Calculated properties

At the r2SCAN+rVV10 level, ScLi2CsI6 (R-3, rhombohedral) shows a CBM effective mass of 5.30 m0. At the DFT (r2SCAN) level, RhV2Nb (Ama2, orthorhombic) shows a DOS at EF of 0.57 per eV per atom. At the r2SCAN+rVV10 level, InK3Se3 (C2/m, monoclinic) shows a number of electrons in occupied 3p states per K atom of 6.0, a centroid of the occupied K 3p PDOS (E_VBM = 0) of -13.18 eV, a number of electrons in occupied 5s states per In atom of 1.0, a centroid of the occupied In 5s PDOS (E_VBM = 0) of -5.41 eV, a number of electrons in occupied 5p states per In atom of 1.7 and a number of electrons in occupied 4p states per Se atom of 5.0. According to r2SCAN+rVV10, Bi2CaBa2 (Ibam, orthorhombic) has a number of electrons in occupied 5p states per Ba atom of 6.0, a centroid of the occupied Ba 5p PDOS (E_VBM = 0) of -13.93 eV, a number of electrons in occupied 6s states per Bi atom of 1.8, a centroid of the occupied Bi 6s PDOS (E_VBM = 0) of -9.80 eV, a number of electrons in occupied 6p states per Bi atom of 4.9 and a centroid of the occupied Bi 6p PDOS (E_VBM = 0) of -1.24 eV. At the DFT (r2SCAN) level, ZnPd2Ba2 (Immm, orthorhombic) shows an absolute value of the nuclear quadrupole coupling constant of palladium of 167 MHz, a maximum palladium nuclear quadrupole resonance (NQR) frequency of 46.4 MHz, a main component Vzz of the EFG tensor at Zn of 7.31 ×10²¹ V/m², an asymmetry parameter of the electric field gradient at Zn of 0.89, an absolute value of the nuclear quadrupole coupling constant of zinc of 21.6 MHz and a maximum zinc nuclear quadrupole resonance (NQR) frequency of 5.81 MHz. At the DFT (r2SCAN) level, ZnPd6Mn (P4/mmm, tetragonal) shows an average Bader volume of Mn of 10.7 Å³, an average Bader volume of Pd of 15.9 Å³ and an average Bader volume of Zn of 11.2 Å³. At the DFT (r2SCAN) level, Sn2PdBaSi (I4mm, tetragonal) shows a plasma energy of 4.30 eV, a Fermi velocity vF (rms) of 7.58 ×10⁵ m/s, a bulk resistivity × electron mean free path of 21.1 ×10⁻¹⁶ Ω m², a minimum plasma energy ħω_p of 3.89 eV, a maximum plasma energy ħω_p of 4.49 eV and a ρλ product along the best axis of 20.1 ×10⁻¹⁶ Ω m². According to DFT (r2SCAN), CsAgBiF6 (P1) has a magnetic moment per atom of 0.00 Bohr magnetons per atom. At the hybrid DFT (HSE06) level, LiO2 (Pbca, orthorhombic) shows a calculated Eg of 2.14 eV. According to r2SCAN+rVV10, TlAsCl4 (P2_1/c, monoclinic) has a main component Vzz of the EFG tensor at Tl of 3.52 ×10²¹ V/m², an asymmetry parameter of the electric field gradient at Tl of 0.81, a main component Vzz of the EFG tensor at As of -12.2 ×10²¹ V/m², an asymmetry parameter of the electric field gradient at As of 0.16, an absolute value of the nuclear quadrupole coupling constant of arsenic of 92.0 MHz and a maximum arsenic nuclear quadrupole resonance (NQR) frequency of 46.2 MHz. According to r2SCAN+rVV10, MgSb3 (Pmm2, orthorhombic) has an average Bader volume of Mg of 7.8 Å³ and an average Bader volume of Sb of 34.9 Å³. At the r2SCAN shifted to the HSE06 gap level, WMgO4 (Pbcn, orthorhombic) shows an E_onset (direct absorption, α = 1/μm) of 4.48 eV, a calculated onset–gap separation (E_onset − E_gap) of 0.04 eV, an E_onset (direct absorption, α = 10/μm) of 4.84 eV, an absorption coefficient at 589 nm from direct transitions of 0.00 per μm and a η_max of an ideal 0.5 μm thick solar cell (direct transitions only) of 0.0 %.